{"formula": "CoPt3", "sg": "Pmmm", "xc": "r2SCAN with spin–orbit coupling", "magnetic anisotropy constant [MJ/m³]": 3.17, "magnetic anisotropy energy [meV per magnetic atom]": 1.1, "magnetic anisotropy field [T]": 13, "magnetic hardness parameter": 3.19, "bound on the energy product [kJ/m³]": 78, "expt.": "Co0.25Pt0.75 (alloy, disordered fcc, Fm-3m): magnetic anisotropy constant 0.25 MJ/m³ (perpendicular anisotropy energy, (111)-textured 200 Å-class film grown at 200 °C on Pt underlayer)"}
{"formula": "Cs6InS4", "sg": "P63mc", "xc": "r2SCAN+rVV10", "energy above hull [meV/atom]": 30, "cohesive energy [eV/atom]": 3.01, "density [g/cm³]": 4.06}
{"formula": "AuPtSbO6", "sg": "C2/c", "xc": "r²SCAN", "nearest neighbours (Pt–O) [Å]": 1.95, "nearest neighbours (Sb–O) [Å]": 1.96, "nearest neighbours (Au–O) [Å]": 2.03}
{"formula": "OsNa3H7", "sg": "P42/mnm", "case": "189Os Mössbauer spectrum", "xc": "r²SCAN", "quadrupole coupling (Os) [mm/s]": -7.92, "field gradient Vzz (Os) [×10²¹ V/m²]": -11.1, "field gradient's asymmetry (Os)": 0.64}
{"formula": "MnSrGe2S6", "sg": "C2/c", "xc": "r2SCAN with spin–orbit coupling", "orbital moments (spins along b, Mn) [μB]": 0.006, "orbital moments (spins along [1 0 −0.27], Mn) [μB]": 0.005}
{"formula": "GaInCu2O4", "sg": "P-3m1", "case": "Mg substitutional on In, under the most favorable growth conditions for the defect", "xc": "r2SCAN with HSE06 band edges", "remark": "further charges may be stable", "formation energy with Fermi level at valence band top (charge 0) [eV]": 0.36, "formation energy with Fermi level at valence band top (charge -1) [eV]": 0.87}
{"formula": "CaCo2Ga", "sg": "R-3m", "xc": "r2SCAN with spin–orbit coupling", "magnetic anisotropy constant [MJ/m³]": 0.030, "magnetic anisotropy energy [meV per magnetic atom]": 0.0070}
{"formula": "cubic GaN (111)A/SiC (111)B [F-43m] heterostructure, lattice match 3", "xc": "r2SCAN+rVV10", "remark": "not checked against measurements", "valence offset (film less substrate) [eV]": -0.07, "conduction offset (film less substrate) [eV]": 0.39, "expt.": "the interface of SiC with GaN: valence band offset 1.02 eV (in size, on 6H-SiC, type-II), conduction band offset 0.62 eV (in size, on 6H-SiC, type-II)"}
{"formula": "CeHf7O16", "sg": "P1", "xc": "GW (G₀W₀@r2SCAN)", "calculated band gap with spin-orbit coupling [eV]": 3.82}
{"formula": "AuPd2V", "sg": "Cmcm", "case": "197Au Mössbauer spectrum", "xc": "r²SCAN", "quadrupole splitting (Au) [mm/s]": 0.84, "field gradient Vzz (Au) [×10²¹ V/m²]": 7.62, "field gradient's asymmetry (Au)": 0.46}
{"formula": "NH5VSe2O7", "sg": "P21/m", "xc": "r2SCAN+U shifted to the HSE06 gap", "onset of direct absorption at 10 per μm [eV]": 5.72}
{"formula": "CaAuP", "sg": "P63/mmc", "case": "holes", "xc": "HSE06 with spin–orbit coupling", "Seebeck coefficient at 600 K (doping 1e+18 per cm³) [μV/K]": -74, "Seebeck coefficient at 600 K (doping 1e+19 per cm³) [μV/K]": -49, "Seebeck coefficient at 600 K (doping 1e+20 per cm³) [μV/K]": 86}
{"formula": "BaNi2Cu", "sg": "R3m", "xc": "r2SCAN with spin–orbit coupling", "orbital moments (spins along c, Ba) [μB]": -0.001, "orbital moments (spins along a, Ba) [μB]": -0.003}
{"formula": "Ti3O3N2", "sg": "Cmcm", "case": "N self-interstitial, host decomposition products as atomic reservoirs", "xc": "r2SCAN with HSE06 band edges", "remark": "further charges may be stable", "formation energy with Fermi level at valence band top (charge +3) [eV]": -1.98, "formation energy with Fermi level at valence band top (charge +2) [eV]": -0.26, "formation energy with Fermi level at valence band top (charge -1) [eV]": 4.26}
{"formula": "Ta3NbAu", "sg": "P-1", "xc": "r²SCAN", "quadrupole coupling size (Au) [MHz]": 124, "highest NQR line (Au) [MHz]": 63.4}
{"formula": "InAs0.3125P0.6875/In0.5625Al0.4375P on InP(001)", "xc": "HSE06 with spin–orbit coupling", "electron barrier from the first layer into the second [eV]": 0.621}
{"formula": "Fe7Co2", "sg": "P-3m1", "xc": "r2SCAN with spin–orbit coupling", "magnetic anisotropy constant [MJ/m³]": 0.22, "magnetic anisotropy energy [meV per magnetic atom]": 0.016}
{"formula": "C13H16AuCl3N2", "sg": "P-1", "case": "197Au Mössbauer spectrum", "xc": "r2SCAN+rVV10", "quadrupole splitting (Au) [mm/s]": -6.57, "field gradient Vzz (Au) [×10²¹ V/m²]": -61.9, "field gradient's asymmetry (Au)": 0.03}
{"formula": "Ga2AuIrLa", "sg": "P4/nmm", "xc": "r²SCAN", "quadrupole coupling size (Ir) [MHz]": 145, "highest NQR line (Ir) [MHz]": 72.5, "field gradient Vzz (Au) [×10²¹ V/m²]": 1.28, "field gradient's asymmetry (Au)": 0.00, "quadrupole coupling size (Au) [MHz]": 16.9, "highest NQR line (Au) [MHz]": 8.43}
{"formula": "ScRhIrSi2", "sg": "I-4m2", "xc": "r²SCAN", "field gradient Vzz (Ir) [×10²¹ V/m²]": 2.96, "field gradient's asymmetry (Ir)": 0.00, "quadrupole coupling size (Ir) [MHz]": 58.3, "highest NQR line (Ir) [MHz]": 29.2, "field gradient's asymmetry (Si)": 0.31}
{"formula": "chalcopyrite In0.5Ga0.5P", "case": "Mn substitutional on Ga, under the most favorable growth conditions for the defect", "xc": "r2SCAN with HSE06 band edges", "remark": "further charges may be stable", "formation energy with Fermi level at valence band top (charge 0) [eV]": 0.94}
{"formula": "Cs2HfF6", "sg": "P-3m1", "case": "Sc on Hf's site, in the growth that favours it most", "xc": "r2SCAN with HSE06 band edges", "remark": "further charges may be stable", "formation energy with Fermi level at valence band top (charge 0) [eV]": 0.34, "formation energy with Fermi level at valence band top (charge -1) [eV]": 3.82}
{"formula": "RbBiHgI6", "sg": "P312", "xc": "r2SCAN+rVV10", "field gradient Vzz (Hg) [×10²¹ V/m²]": -1.12, "field gradient's asymmetry (Hg)": 0.00, "quadrupole coupling size (Hg) [MHz]": 10.5, "highest NQR line (Hg) [MHz]": 5.25}
{"formula": "TlCuThSe3", "sg": "Cmcm", "xc": "GW (G₀W₀@r2SCAN)", "calculated least direct gap [eV]": 2.70, "calculated band gap with spin-orbit coupling [eV]": 2.52, "calculated least direct gap with spin-orbit coupling [eV]": 2.67}